Relaxed structures from a DFT study of these cases:
- a 2-atom Nb cluster on hydroxylated α-Al2O3(0001), with 15.3 bridging OH per nm²
- a single Nb adatom on hydroxylated α-Al2O3(0001), with 15.3 bridging OH per nm²
- a 3-atom Nb cluster on hydroxylated α-Al2O3(0001), with 15.3 bridging OH per nm²
- a 4-atom Nb cluster on hydroxylated α-Al2O3(0001), with 15.3 bridging OH per nm²
- a 5-atom Nb cluster on hydroxylated α-Al2O3(0001), with 15.3 bridging OH per nm²
- a 6-atom Nb cluster on hydroxylated α-Al2O3(0001), with 15.3 bridging OH per nm²

They can include metastable forms and reference structures, such as a clean host or a free molecule. Learned potentials proposed many of the starting structures, and made any amorphous part.

A slab (Al49H21NbO84, net moment 5 μB), relaxed in r2SCAN+rVV10 with the first 35 atoms held:
155
Lattice="12.5758 0 0 -6.2879 10.891 0 0 0 26" pbc="T T F"
Al 0.001 0 2
Al 8.085 1.556 2
Al 3.594 3.112 2
Al -0.897 4.668 2
Al 7.187 6.224 2
Al 2.696 7.78 2
Al -1.796 9.336 2
O 11.002 0.59 2.137
O 1.299 1.069 2.137
O 3.871 1.453 2.137
O 6.511 2.146 2.137
O 9.383 2.625 2.137
O -0.621 3.009 2.137
O 2.019 3.702 2.137
O 4.892 4.181 2.137
O 7.464 4.565 2.137
O -2.472 5.258 2.137
O 0.401 5.737 2.137
O 2.972 6.121 2.137
O 5.612 6.814 2.137
O -4.091 7.293 2.137
O -1.519 7.677 2.137
O 1.121 8.369 2.137
O 3.994 8.848 2.137
O 6.565 9.233 2.137
O -3.37 9.925 2.137
O -0.498 10.404 2.137
O 2.074 10.788 2.137
Al 5.39 1.038 3.002
Al 0.899 2.594 3.002
Al 8.984 4.149 3.002
Al 4.492 5.705 3.002
Al 0.001 7.261 3.002
Al -4.49 8.817 3.002
Al 3.594 10.373 3.002
Al 2.696 0.518 3.281
Al 10.779 2.074 3.281
Al 6.29 3.631 3.282
Al 1.798 5.188 3.28
Al -2.695 6.743 3.28
Al 5.39 8.298 3.281
Al 0.899 9.855 3.282
O 4.274 0.067 4.283
O 6.788 0.559 4.28
O 9.598 0.933 4.279
O -0.216 1.621 4.28
O 2.296 2.116 4.282
O 5.105 2.487 4.281
O 7.871 3.175 4.282
O 10.385 3.671 4.281
O 0.615 4.045 4.28
O 3.375 4.733 4.281
O 5.892 5.225 4.275
O 8.703 5.599 4.281
O -1.115 6.291 4.279
O 1.398 6.783 4.278
O 4.208 7.156 4.277
O 6.971 7.844 4.279
O -3.092 8.339 4.278
O -0.285 8.713 4.28
O 2.48 9.401 4.279
O 4.992 9.894 4.276
O -4.776 10.269 4.279
Al 3.595 3.114 5.15
Al -0.895 4.673 5.142
Al 7.187 6.219 5.149
Al 6.285 10.889 5.147
Al 8.085 1.553 5.155
Al 2.697 7.779 5.155
Al -1.796 9.334 5.156
Al 5.386 1.039 5.617
Al 0.901 2.593 5.609
Al 8.986 4.148 5.618
Al 4.489 5.707 5.612
Al 0.002 7.268 5.61
Al -4.494 8.816 5.609
Al 3.586 10.37 5.612
O 8.36 0.123 6.466
O 11.182 0.47 6.467
O 1.106 0.963 6.47
O 3.86 1.682 6.473
O 6.694 2.035 6.469
O 9.202 2.52 6.473
O -0.62 3.215 6.464
O 2.198 3.597 6.475
O 4.711 4.074 6.46
O 7.467 4.784 6.464
O -2.275 5.143 6.478
O 0.212 5.631 6.465
O 2.973 6.353 6.458
O 5.801 6.693 6.463
O 8.299 7.183 6.456
O -1.522 7.894 6.469
O 1.307 8.266 6.462
O 3.812 8.743 6.466
O 6.56 9.448 6.459
O -3.188 9.817 6.462
O -0.691 10.3 6.472
Al 2.686 0.52 7.378
Al 10.781 2.06 7.397
Al 6.295 3.627 7.394
Al 1.809 5.218 7.404
Al -2.706 6.745 7.376
Al 5.393 8.278 7.389
Al 0.898 9.855 7.397
Al 8.064 1.575 7.729
Al 3.583 3.151 7.714
Al -0.876 4.643 7.698
Al 7.174 6.233 7.724
Al 2.684 7.815 7.732
Al -1.827 9.367 7.737
Al 6.25 10.871 7.716
H -0.499 6.857 8.524
O 4.042 0.012 8.623
O 6.928 0.449 8.603
O 9.607 1.107 8.577
O -0.435 1.493 8.64
O 2.388 2.061 8.62
O 5.103 2.654 8.572
O 7.662 3.095 8.629
O -2.013 3.561 8.614
O 0.642 4.351 8.64
O 3.186 4.67 8.606
O 6.049 5.107 8.609
O 8.726 5.776 8.572
O -1.249 6.227 8.614
O 1.53 6.706 8.571
O 4.22 7.309 8.56
O 6.771 7.757 8.617
O -2.954 8.224 8.587
H 7.532 8.362 8.636
O -0.284 8.883 8.562
O 2.272 9.332 8.627
O 5.132 9.752 8.605
O -4.769 10.45 8.555
H 4.8 0.621 8.656
H 0.404 1.968 8.651
H 8.405 3.719 8.668
H 3.927 5.296 8.651
H 3.018 9.954 8.66
H 1.062 3.544 8.948
H 7.268 0.172 9.456
H 9.766 1.355 9.488
H 2.761 1.766 9.457
H 5.273 2.907 9.479
H -1.674 3.317 9.483
H 6.419 4.844 9.456
H 8.846 6.036 9.5
H 1.722 6.391 9.458
H 4.391 7.516 9.479
H -2.724 7.996 9.501
H -0.109 9.017 9.494
H 5.495 9.483 9.452
H -4.572 10.592 9.48
Nb -1.409 5.962 10.798

A slab (Al49H21NbO84, net moment 5 μB), relaxed in r2SCAN+rVV10 with the first 35 atoms held:
155
Lattice="12.5758 0 0 -6.2879 10.891 0 0 0 26" pbc="T T F"
Al 0.001 0 2
Al 8.085 1.556 2
Al 3.594 3.112 2
Al -0.897 4.668 2
Al 7.187 6.224 2
Al 2.696 7.78 2
Al -1.796 9.336 2
O 11.002 0.59 2.137
O 1.299 1.069 2.137
O 3.871 1.453 2.137
O 6.511 2.146 2.137
O 9.383 2.625 2.137
O -0.621 3.009 2.137
O 2.019 3.702 2.137
O 4.892 4.181 2.137
O 7.464 4.565 2.137
O -2.472 5.258 2.137
O 0.401 5.737 2.137
O 2.972 6.121 2.137
O 5.612 6.814 2.137
O -4.091 7.293 2.137
O -1.519 7.677 2.137
O 1.121 8.369 2.137
O 3.994 8.848 2.137
O 6.565 9.233 2.137
O -3.37 9.925 2.137
O -0.498 10.404 2.137
O 2.074 10.788 2.137
Al 5.39 1.038 3.002
Al 0.899 2.594 3.002
Al 8.984 4.149 3.002
Al 4.492 5.705 3.002
Al 0.001 7.261 3.002
Al -4.49 8.817 3.002
Al 3.594 10.373 3.002
Al 2.697 0.519 3.278
Al 10.779 2.076 3.278
Al 6.288 3.631 3.279
Al 1.798 5.188 3.28
Al -2.694 6.743 3.279
Al 5.39 8.297 3.28
Al 0.898 9.854 3.28
O 4.276 0.065 4.28
O 6.789 0.559 4.277
O 9.6 0.932 4.281
O -0.216 1.621 4.28
O 2.296 2.114 4.278
O 5.106 2.488 4.277
O 7.868 3.178 4.278
O 10.382 3.67 4.278
O 0.613 4.042 4.28
O 3.377 4.733 4.279
O 5.89 5.227 4.277
O 8.699 5.6 4.277
O -1.113 6.289 4.279
O 1.399 6.782 4.279
O 4.208 7.157 4.279
O 6.971 7.846 4.28
O -3.092 8.338 4.277
O -0.282 8.711 4.278
O 2.48 9.401 4.281
O 4.992 9.897 4.28
O -4.773 10.268 4.278
Al 0.004 -0.001 5.141
Al 8.083 1.555 5.149
Al 3.596 3.111 5.152
Al -0.899 4.668 5.152
Al 7.186 6.222 5.152
Al 2.696 7.778 5.154
Al -1.793 9.332 5.152
Al 5.387 1.036 5.611
Al 0.898 2.596 5.607
Al 8.977 4.155 5.608
Al 4.488 5.705 5.612
Al 0 7.26 5.613
Al -4.489 8.814 5.61
Al 3.591 10.374 5.614
O 8.361 0.121 6.464
O 11.19 0.486 6.482
O 1.11 0.963 6.47
O 3.868 1.676 6.462
O 6.693 2.032 6.465
O 9.189 2.52 6.455
O -0.624 3.22 6.47
O 2.204 3.589 6.464
O 4.705 4.074 6.463
O 7.46 4.789 6.461
O -2.285 5.146 6.461
O 0.215 5.625 6.466
O 2.971 6.345 6.465
O 5.795 6.701 6.467
O 8.299 7.186 6.464
O -1.52 7.899 6.463
O 1.307 8.257 6.468
O 3.809 8.746 6.468
O 6.56 9.453 6.456
O -3.184 9.812 6.464
O -0.682 10.297 6.465
Al 2.708 0.516 7.392
Al 10.754 2.084 7.373
Al 6.288 3.628 7.39
Al 1.801 5.184 7.394
Al -2.692 6.739 7.391
Al 5.388 8.29 7.392
Al 0.901 9.851 7.394
Al 8.057 1.573 7.72
Al 3.574 3.131 7.723
Al -0.916 4.689 7.726
Al 7.164 6.242 7.723
Al 2.672 7.797 7.728
Al -1.815 9.353 7.723
Al 6.285 10.883 7.696
H 0.393 2.187 8.548
O 6.941 0.442 8.611
O 9.611 1.115 8.571
O -0.355 1.556 8.644
O 2.434 2.002 8.594
O 5.112 2.653 8.566
O 7.661 3.097 8.62
O 10.521 3.556 8.579
H 8.411 3.716 8.639
O 0.625 4.199 8.558
O 3.171 4.65 8.626
O 6.037 5.111 8.606
O 8.705 5.767 8.567
O -1.323 6.206 8.627
O 1.543 6.663 8.604
O 4.215 7.332 8.573
O 6.761 7.766 8.621
O -2.944 8.222 8.606
H 7.517 8.376 8.649
O -0.276 8.878 8.569
O 2.271 9.319 8.629
O 5.151 9.796 8.615
O -4.759 10.428 8.556
O -2.218 10.875 8.625
H 4.82 0.601 8.659
H 3.924 5.263 8.658
H -0.569 6.82 8.659
H 3.023 9.933 8.668
H 7.325 0.169 9.448
H 6.417 4.832 9.442
H 1.903 6.383 9.449
H -2.565 7.947 9.444
H 9.708 1.39 9.493
H 2.753 1.746 9.462
H 5.275 2.897 9.476
H -1.82 3.356 9.495
H 0.787 4.372 9.487
H 8.87 6.017 9.476
H 4.376 7.583 9.483
H -0.109 9.128 9.477
H 5.524 9.511 9.456
H -4.586 10.613 9.481
Nb -0.547 1.354 10.843

A slab (Al49H21NbO84, net moment 5 μB), relaxed in r2SCAN+rVV10 with the first 35 atoms held:
155
Lattice="12.5758 0 0 -6.2879 10.891 0 0 0 26" pbc="T T F"
Al 0.001 0 2
Al 8.085 1.556 2
Al 3.594 3.112 2
Al -0.897 4.668 2
Al 7.187 6.224 2
Al 2.696 7.78 2
Al -1.796 9.336 2
O 11.002 0.59 2.137
O 1.299 1.069 2.137
O 3.871 1.453 2.137
O 6.511 2.146 2.137
O 9.383 2.625 2.137
O -0.621 3.009 2.137
O 2.019 3.702 2.137
O 4.892 4.181 2.137
O 7.464 4.565 2.137
O -2.472 5.258 2.137
O 0.401 5.737 2.137
O 2.972 6.121 2.137
O 5.612 6.814 2.137
O -4.091 7.293 2.137
O -1.519 7.677 2.137
O 1.121 8.369 2.137
O 3.994 8.848 2.137
O 6.565 9.233 2.137
O -3.37 9.925 2.137
O -0.498 10.404 2.137
O 2.074 10.788 2.137
Al 5.39 1.038 3.002
Al 0.899 2.594 3.002
Al 8.984 4.149 3.002
Al 4.492 5.705 3.002
Al 0.001 7.261 3.002
Al -4.49 8.817 3.002
Al 3.594 10.373 3.002
Al 2.695 0.519 3.281
Al 10.78 2.075 3.282
Al 6.289 3.631 3.281
Al 1.797 5.186 3.281
Al -2.694 6.742 3.282
Al 5.392 8.298 3.28
Al 0.898 9.855 3.28
O 4.274 0.066 4.278
O 6.789 0.558 4.278
O 9.595 0.931 4.28
O -0.217 1.621 4.28
O 2.296 2.115 4.278
O 5.105 2.489 4.278
O 7.869 3.177 4.28
O 10.382 3.67 4.279
O 0.614 4.046 4.279
O 3.377 4.734 4.281
O 5.891 5.227 4.278
O 8.7 5.6 4.279
O -1.113 6.289 4.282
O 1.399 6.785 4.281
O 4.209 7.157 4.278
O 6.971 7.844 4.281
O -3.092 8.338 4.277
O -0.282 8.712 4.282
O 2.478 9.4 4.281
O 4.99 9.893 4.279
O -4.775 10.267 4.278
Al 2.699 7.778 5.14
Al -1.798 9.335 5.148
Al 0.002 -0.001 5.152
Al 8.083 1.556 5.153
Al 3.592 3.111 5.152
Al -0.897 4.667 5.155
Al 7.19 6.221 5.153
Al 5.384 1.044 5.609
Al 0.895 2.594 5.614
Al 8.982 4.148 5.615
Al 4.494 5.702 5.611
Al -0.003 7.262 5.616
Al -4.495 8.815 5.613
Al 3.593 10.375 5.608
O 8.359 0.109 6.471
O 11.187 0.478 6.465
O 1.112 0.962 6.465
O 3.867 1.677 6.462
O 6.697 2.034 6.462
O 9.197 2.514 6.467
O -0.621 3.234 6.467
O 2.202 3.589 6.468
O 4.705 4.074 6.465
O 7.462 4.787 6.464
O -2.287 5.145 6.469
O 0.216 5.634 6.47
O 2.966 6.342 6.457
O 5.797 6.7 6.466
O 8.301 7.186 6.467
O -1.519 7.901 6.467
O 1.308 8.266 6.484
O 3.804 8.743 6.471
O 6.562 9.456 6.463
O -3.188 9.811 6.465
O -0.692 10.301 6.456
Al 2.696 0.516 7.39
Al 10.784 2.072 7.395
Al 6.289 3.628 7.39
Al 1.795 5.179 7.394
Al -2.693 6.739 7.396
Al 5.402 8.295 7.393
Al 0.874 9.865 7.373
Al 12.557 0.02 7.723
Al 8.066 1.579 7.727
Al 3.57 3.13 7.724
Al -0.922 4.686 7.729
Al 7.167 6.242 7.725
Al 2.691 7.772 7.696
Al -1.823 9.35 7.719
H 3.092 9.965 8.545
O 6.927 0.445 8.58
H 4.816 0.604 8.639
O 9.607 1.088 8.558
O -0.423 1.538 8.627
O 2.441 1.999 8.605
O 5.112 2.655 8.566
O 7.658 3.096 8.628
O -2.052 3.552 8.604
O 0.621 4.219 8.574
O 3.167 4.654 8.623
O 6.035 5.112 8.605
O 8.706 5.766 8.57
O -1.323 6.207 8.63
O 1.555 6.685 8.614
O 4.223 7.318 8.557
O 6.763 7.765 8.625
O -2.941 8.222 8.612
O -0.27 8.897 8.575
O 2.34 9.338 8.643
O 5.126 9.784 8.593
O -4.768 10.43 8.565
O -2.22 10.875 8.62
H 0.33 2.153 8.658
H 8.41 3.711 8.659
H 3.924 5.264 8.651
H -0.572 6.822 8.671
H 7.511 8.384 8.658
H 2.812 1.724 9.447
H 6.405 4.838 9.447
H 7.164 0.244 9.497
H 9.77 1.253 9.488
H 5.284 2.888 9.477
H -1.701 3.275 9.453
H 0.785 4.46 9.485
H 8.875 6.011 9.479
H 1.915 6.406 9.462
H 4.394 7.504 9.482
H -2.559 7.95 9.45
H -0.181 9.19 9.492
H 5.433 9.536 9.468
H -4.598 10.658 9.478
Nb 2.131 9.172 10.844

A slab (Al49H21NbO84, net moment 3 μB), relaxed in r2SCAN+rVV10 with the first 35 atoms held:
155
Lattice="12.5758 0 0 -6.2879 10.891 0 0 0 26" pbc="T T F"
Al 0.001 0 2
Al 8.085 1.556 2
Al 3.594 3.112 2
Al -0.897 4.668 2
Al 7.187 6.224 2
Al 2.696 7.78 2
Al -1.796 9.336 2
O 11.002 0.59 2.137
O 1.299 1.069 2.137
O 3.871 1.453 2.137
O 6.511 2.146 2.137
O 9.383 2.625 2.137
O -0.621 3.009 2.137
O 2.019 3.702 2.137
O 4.892 4.181 2.137
O 7.464 4.565 2.137
O -2.472 5.258 2.137
O 0.401 5.737 2.137
O 2.972 6.121 2.137
O 5.612 6.814 2.137
O -4.091 7.293 2.137
O -1.519 7.677 2.137
O 1.121 8.369 2.137
O 3.994 8.848 2.137
O 6.565 9.233 2.137
O -3.37 9.925 2.137
O -0.498 10.404 2.137
O 2.074 10.788 2.137
Al 5.39 1.038 3.002
Al 0.899 2.594 3.002
Al 8.984 4.149 3.002
Al 4.492 5.705 3.002
Al 0.001 7.261 3.002
Al -4.49 8.817 3.002
Al 3.594 10.373 3.002
Al 2.694 0.519 3.281
Al 10.783 2.074 3.281
Al 6.287 3.632 3.278
Al 1.798 5.188 3.282
Al -2.692 6.743 3.281
Al 5.388 8.3 3.281
Al 0.9 9.852 3.28
O 4.276 0.064 4.281
O 6.787 0.56 4.277
O 9.597 0.935 4.277
O -0.213 1.62 4.281
O 2.3 2.111 4.277
O 5.105 2.49 4.282
O 7.867 3.181 4.285
O 10.383 3.671 4.277
O 0.618 4.043 4.277
O 3.381 4.732 4.278
O 5.893 5.228 4.277
O 8.698 5.599 4.284
O -1.114 6.287 4.279
O 1.399 6.784 4.274
O 4.21 7.158 4.282
O 6.97 7.847 4.281
O -3.093 8.337 4.278
O -0.285 8.713 4.278
O 2.476 9.405 4.279
O 4.993 9.897 4.276
O -4.775 10.267 4.282
Al 8.087 1.553 5.143
Al 7.183 6.23 5.141
Al -1.796 9.329 5.15
Al 3.588 3.113 5.154
Al -0.89 4.665 5.151
Al 2.691 7.782 5.165
Al -6.288 10.889 5.157
Al 5.383 1.029 5.603
Al 0.902 2.588 5.616
Al 8.992 4.151 5.606
Al 4.485 5.722 5.612
Al 0.007 7.259 5.612
Al -4.496 8.822 5.616
Al 3.59 10.378 5.611
O 2.963 6.341 6.45
O 3.796 8.751 6.45
O 8.353 0.132 6.468
O 11.189 0.484 6.461
O 1.122 0.959 6.473
O 3.881 1.671 6.472
O 6.693 2.031 6.458
O 9.199 2.522 6.461
O -0.619 3.23 6.461
O 2.214 3.578 6.461
O 4.715 4.095 6.469
O 7.457 4.794 6.473
O -2.283 5.142 6.464
O 0.218 5.627 6.462
O 5.814 6.698 6.477
O 8.31 7.188 6.467
O -1.519 7.895 6.459
O 1.308 8.252 6.466
O 6.561 9.45 6.47
O -3.184 9.808 6.47
O -0.684 10.297 6.469
Al 6.289 3.623 7.318
Al 2.707 0.513 7.403
Al 10.79 2.071 7.39
Al 1.8 5.185 7.384
Al -2.668 6.732 7.392
Al 5.349 8.306 7.388
Al 0.904 9.842 7.373
Al -0.01 0.019 7.732
Al 8.075 1.592 7.713
Al 3.594 3.123 7.737
Al -0.908 4.679 7.724
Al 7.215 6.255 7.699
Al -1.824 9.323 7.721
Al 2.71 7.793 7.764
H 4.909 0.426 8.648
O 6.886 0.516 8.622
O 9.593 1.114 8.572
O -0.42 1.544 8.624
O 2.484 1.988 8.618
O 5.163 2.838 8.601
O 7.667 3.151 8.58
O -2.048 3.556 8.599
H 8.445 3.737 8.594
O 0.628 4.2 8.564
O 3.155 4.65 8.592
H 3.871 5.301 8.596
O 8.734 5.762 8.554
O -1.299 6.204 8.621
O 1.56 6.668 8.62
H -0.529 6.798 8.646
O 4.249 7.364 8.569
O 6.756 7.756 8.646
O -2.945 8.202 8.609
O -0.267 8.896 8.552
O 2.253 9.352 8.608
O 5.121 9.806 8.572
H 3.019 9.948 8.644
O -4.759 10.425 8.578
O -2.217 10.836 8.641
H 0.319 2.175 8.656
O 6.101 5.245 8.788
H 7.473 8.406 8.757
H 5.569 2.049 8.967
H -1.69 3.291 9.449
H 6.545 4.607 9.366
H 7.26 0.205 9.452
H 9.775 1.334 9.485
H 2.832 1.753 9.481
H 0.819 4.45 9.469
H 8.871 5.984 9.476
H 1.941 6.415 9.469
H -2.58 7.936 9.456
H -0.052 9.013 9.476
H 5.314 9.533 9.474
H -4.613 10.67 9.492
Nb 5.256 6.758 10.223
H 4.13 6.36 11.63

A slab (Al49H21NbO84, net moment 5 μB), relaxed in PBEsol with the first 35 atoms held:
155
Lattice="12.5758 0 0 -6.2879 10.891 0 0 0 26" pbc="T T F"
Al 0.001 0 2
Al 8.085 1.556 2
Al 3.594 3.112 2
Al -0.897 4.668 2
Al 7.187 6.224 2
Al 2.696 7.78 2
Al -1.796 9.336 2
O 11.002 0.59 2.137
O 1.299 1.069 2.137
O 3.871 1.453 2.137
O 6.511 2.146 2.137
O 9.383 2.625 2.137
O -0.621 3.009 2.137
O 2.019 3.702 2.137
O 4.892 4.181 2.137
O 7.464 4.565 2.137
O -2.472 5.258 2.137
O 0.401 5.737 2.137
O 2.972 6.121 2.137
O 5.612 6.814 2.137
O -4.091 7.293 2.137
O -1.519 7.677 2.137
O 1.121 8.369 2.137
O 3.994 8.848 2.137
O 6.565 9.233 2.137
O -3.37 9.925 2.137
O -0.498 10.404 2.137
O 2.074 10.788 2.137
Al 5.39 1.038 3.002
Al 0.899 2.594 3.002
Al 8.984 4.149 3.002
Al 4.492 5.705 3.002
Al 0.001 7.261 3.002
Al -4.49 8.817 3.002
Al 3.594 10.373 3.002
Al 2.697 0.519 3.292
Al 10.779 2.075 3.292
Al 6.288 3.631 3.292
Al 1.797 5.188 3.294
Al -2.694 6.743 3.293
Al 5.39 8.297 3.293
Al 0.899 9.854 3.294
O 4.274 0.066 4.29
O 6.787 0.556 4.287
O 9.602 0.933 4.291
O -0.217 1.623 4.29
O 2.295 2.112 4.288
O 5.108 2.488 4.287
O 7.866 3.179 4.288
O 10.381 3.668 4.288
O 0.615 4.043 4.29
O 3.376 4.735 4.29
O 5.888 5.226 4.287
O 8.701 5.601 4.287
O -1.115 6.29 4.29
O 1.398 6.78 4.289
O 4.21 7.157 4.289
O 6.969 7.847 4.29
O -3.093 8.337 4.287
O -0.28 8.711 4.288
O 2.479 9.403 4.291
O 4.99 9.895 4.29
O -4.77 10.268 4.288
Al 0.004 -0.001 5.153
Al 8.082 1.554 5.163
Al 3.595 3.11 5.165
Al -0.899 4.667 5.167
Al 7.186 6.222 5.165
Al 2.696 7.778 5.168
Al -1.793 9.332 5.166
Al 5.386 1.036 5.625
Al 0.898 2.595 5.62
Al 8.976 4.155 5.621
Al 4.488 5.705 5.625
Al -0.001 7.259 5.626
Al -4.489 8.813 5.622
Al 3.59 10.374 5.628
O 8.36 0.122 6.483
O 11.192 0.487 6.502
O 1.111 0.963 6.49
O 3.867 1.677 6.481
O 6.692 2.031 6.486
O 9.186 2.52 6.475
O -0.625 3.22 6.489
O 2.205 3.589 6.484
O 4.706 4.074 6.483
O 7.459 4.79 6.479
O -2.286 5.143 6.483
O 0.214 5.623 6.486
O 2.972 6.346 6.484
O 5.795 6.701 6.487
O 8.299 7.186 6.483
O -1.52 7.899 6.481
O 1.306 8.256 6.488
O 3.809 8.745 6.489
O 6.559 9.453 6.473
O -3.186 9.812 6.486
O -0.683 10.297 6.485
Al 2.708 0.516 7.416
Al 10.751 2.086 7.393
Al 6.289 3.629 7.409
Al 1.802 5.184 7.414
Al -2.692 6.739 7.41
Al 5.388 8.29 7.415
Al 0.9 9.851 7.413
Al 6.284 10.883 7.722
Al 8.056 1.574 7.752
Al 3.574 3.133 7.75
Al -0.918 4.688 7.757
Al 7.163 6.243 7.751
Al 2.669 7.798 7.756
Al -1.817 9.354 7.753
O 6.936 0.436 8.65
O 9.618 1.097 8.594
O 2.425 2.001 8.628
H 0.415 2.216 8.58
O 5.116 2.636 8.594
O 10.511 3.55 8.614
O 0.629 4.177 8.583
O 6.031 5.106 8.643
O 8.708 5.752 8.596
O 1.536 6.658 8.64
O 4.217 7.317 8.604
O -2.949 8.216 8.643
O -0.273 8.861 8.598
O 5.142 9.794 8.648
O -4.758 10.412 8.589
H 4.835 0.623 8.678
O -0.342 1.567 8.68
O 7.664 3.107 8.654
H 8.43 3.73 8.661
O 3.175 4.659 8.66
H 3.942 5.282 8.679
O -1.318 6.214 8.66
H -0.55 6.836 8.678
O 6.765 7.774 8.655
H 7.532 8.396 8.673
O 2.275 9.328 8.662
H 3.04 9.951 8.682
O -2.214 10.885 8.657
H 7.376 0.126 9.459
H 9.751 1.374 9.526
H 2.785 1.713 9.483
H 5.283 2.914 9.505
H -1.783 3.306 9.524
H 0.793 4.364 9.519
H 6.468 4.79 9.452
H 8.874 6.039 9.504
H 1.947 6.34 9.461
H 4.381 7.605 9.512
H -2.513 7.903 9.453
H -0.105 9.151 9.505
H 5.56 9.494 9.477
H -4.621 10.662 9.518
Nb -0.558 1.367 10.834

A slab (Al49H21NbO84, net moment 5 μB), relaxed in rev-vdW-DF2 with the first 35 atoms held:
155
Lattice="12.5758 0 0 -6.2879 10.891 0 0 0 26" pbc="T T F"
Al 0.001 0 2
Al 8.085 1.556 2
Al 3.594 3.112 2
Al -0.897 4.668 2
Al 7.187 6.224 2
Al 2.696 7.78 2
Al -1.796 9.336 2
O 11.002 0.59 2.137
O 1.299 1.069 2.137
O 3.871 1.453 2.137
O 6.511 2.146 2.137
O 9.383 2.625 2.137
O -0.621 3.009 2.137
O 2.019 3.702 2.137
O 4.892 4.181 2.137
O 7.464 4.565 2.137
O -2.472 5.258 2.137
O 0.401 5.737 2.137
O 2.972 6.121 2.137
O 5.612 6.814 2.137
O -4.091 7.293 2.137
O -1.519 7.677 2.137
O 1.121 8.369 2.137
O 3.994 8.848 2.137
O 6.565 9.233 2.137
O -3.37 9.925 2.137
O -0.498 10.404 2.137
O 2.074 10.788 2.137
Al 5.39 1.038 3.002
Al 0.899 2.594 3.002
Al 8.984 4.149 3.002
Al 4.492 5.705 3.002
Al 0.001 7.261 3.002
Al -4.49 8.817 3.002
Al 3.594 10.373 3.002
Al 2.697 0.519 3.299
Al 10.779 2.076 3.299
Al 6.288 3.631 3.299
Al 1.797 5.188 3.3
Al -2.694 6.743 3.299
Al 5.39 8.297 3.3
Al 0.899 9.854 3.3
O 4.274 0.065 4.299
O 6.789 0.557 4.295
O 9.601 0.934 4.3
O -0.218 1.621 4.3
O 2.296 2.112 4.298
O 5.107 2.489 4.296
O 7.866 3.178 4.297
O 10.383 3.668 4.297
O 0.614 4.044 4.3
O 3.375 4.733 4.299
O 5.89 5.226 4.296
O 8.7 5.602 4.297
O -1.115 6.288 4.299
O 1.399 6.78 4.299
O 4.209 7.158 4.298
O 6.968 7.846 4.299
O -3.092 8.337 4.296
O -0.281 8.712 4.298
O 2.478 9.401 4.301
O 4.992 9.895 4.3
O -4.772 10.27 4.297
Al 0.004 -0.001 5.169
Al 8.083 1.555 5.177
Al 3.595 3.111 5.18
Al -0.899 4.668 5.181
Al 7.186 6.222 5.18
Al 2.696 7.778 5.183
Al -1.793 9.332 5.181
Al 5.386 1.035 5.64
Al 0.898 2.595 5.636
Al 8.977 4.154 5.636
Al 4.488 5.705 5.64
Al -0.001 7.259 5.642
Al -4.49 8.814 5.638
Al 3.59 10.373 5.643
O 8.36 0.12 6.504
O 11.189 0.486 6.523
O 1.111 0.964 6.512
O 3.867 1.675 6.502
O 6.691 2.032 6.505
O 9.191 2.52 6.495
O -0.624 3.218 6.512
O 2.203 3.59 6.504
O 4.707 4.074 6.503
O 7.46 4.788 6.501
O -2.287 5.146 6.502
O 0.216 5.625 6.507
O 2.971 6.344 6.505
O 5.794 6.702 6.507
O 8.3 7.186 6.505
O -1.521 7.897 6.503
O 1.305 8.256 6.509
O 3.81 8.745 6.509
O 6.559 9.451 6.495
O -3.186 9.813 6.504
O -0.681 10.298 6.506
Al 2.708 0.515 7.44
Al 10.754 2.083 7.422
Al 6.289 3.628 7.437
Al 1.802 5.184 7.441
Al -2.692 6.739 7.438
Al 5.388 8.29 7.44
Al 0.901 9.851 7.441
Al 6.283 10.883 7.749
Al 8.056 1.573 7.774
Al 3.574 3.132 7.776
Al -0.917 4.69 7.78
Al 7.163 6.242 7.777
Al 2.67 7.798 7.782
Al -1.816 9.353 7.778
O 9.614 1.099 8.628
H 0.408 2.202 8.615
O 5.115 2.639 8.624
O 10.508 3.557 8.638
O 0.627 4.182 8.614
O 8.707 5.754 8.627
O 4.217 7.319 8.633
O -0.274 8.864 8.628
O -4.756 10.414 8.613
O 6.929 0.443 8.673
H 4.834 0.615 8.721
O -0.349 1.56 8.714
O 2.42 2.005 8.651
O 7.667 3.103 8.682
H 8.427 3.729 8.7
O 3.177 4.657 8.688
O 6.026 5.111 8.667
H 3.94 5.277 8.719
O -1.317 6.213 8.69
O 1.531 6.663 8.665
H -0.554 6.833 8.72
O 6.766 7.772 8.684
O -2.956 8.223 8.668
H 7.531 8.39 8.711
O 2.275 9.325 8.692
O 5.136 9.797 8.673
H 3.037 9.946 8.729
O -2.213 10.881 8.687
H 7.325 0.162 9.514
H 2.748 1.741 9.526
H 5.278 2.891 9.543
H 6.417 4.825 9.508
H 8.872 6.013 9.544
H 1.902 6.375 9.514
H -2.565 7.939 9.509
H -0.107 9.124 9.544
H 5.519 9.511 9.522
H -4.592 10.616 9.549
H 9.719 1.377 9.56
H -1.817 3.345 9.56
H 0.789 4.364 9.552
H 4.379 7.58 9.55
Nb -0.545 1.358 10.909
